Within r²SCAN+rVV10+SOC, trigonal Pb3Zn5S6Te2 (P3m1, trigonal) is found to have a volume of 26 Å³/atom. Within DFT (PBEsol), rhombohedral ScIn3AlN5 (R3m, rhombohedral) is found to have an energy of formation of -0.5 eV/atom. Within HSE12s, rhombohedral Cu3VSSe3 (R3m, rhombohedral) is found to have a bulk modulus of 32 GPa. Within SCAN+rVV10, rhombohedral BaLi4Bi2 (R-3m, rhombohedral) is found to have a volume of 26 Å³/atom. Within rev-vdW-DF2, tetragonal CoGeOS (P4/nmm, tetragonal) is found to have an energy of formation of -0.6 eV/atom. Within r2SCAN meta-GGA, monoclinic LaYFe2CSi2 (Cm, monoclinic) (+1.2% axial strain in the [010] direction) is found to have a lattice constant a of 10.74 Å, a lattice constant b of 4.020 Å, a lattice constant c of 6.932 Å, a density of 5.827 g/cm³, a mean distance to the nearest neighbour of 2.175 Å and a shortest distance from C to its first shell of neighbours of 1.779 Å. Po3Sb2 (R-3m) was studied in PET-MAD-S 1.6+D3(BJ) (machine-learned potential), where its volume equals 34 Å³/atom. A sheet of Cd4Se3Te was studied in DFT (PBEsol), where its energy of formation equals -0.3 eV/atom. orthorhombic PdAu2 (Fmmm, orthorhombic) was studied in EAM (force field), where its volume equals 16 Å³/atom. orthorhombic PbCO3 (Pmmn, orthorhombic) was studied in rev-vdW-DF2 (remark: doubtful: two programs disagree under rev-vdW-DF2), where its mean electron mass equals 1.65 m_e. Within rev-vdW-DF2, BSe (R-3m) (at 1 GPa) is found to have a volume of 16 Å³/atom. Within PET-OMat-S (machine-learned potential), tetragonal CaWMnP2 (I-4m2, tetragonal) (remark: doubtful: it relaxed to a cell whose proportions differ from the given one's by over 8%) is found to have a volume of 18 Å³/atom. monoclinic SnReS4 (C2/m, monoclinic) (P = 4 GPa) was studied in DFT-LDA, where its density of states within about 0.2 eV of the Fermi level equals 0.613 states/eV per atom and its largest spin moment on one atom equals 0.000 μB. tetragonal WCo2Ni (I-4m2, tetragonal) was studied in r²SCAN-L, where its net moment equals 0.4 μB/atom. tetragonal WSn2O6 (P42/mnm, tetragonal) was studied in DFT (PBEsol), where its volume equals 12 Å³/atom. Within PET-OMat-S+D3(BJ) (machine-learned potential), orthorhombic InAl3As4 (Pmm2, orthorhombic) is found to have a volume of 24 Å³/atom.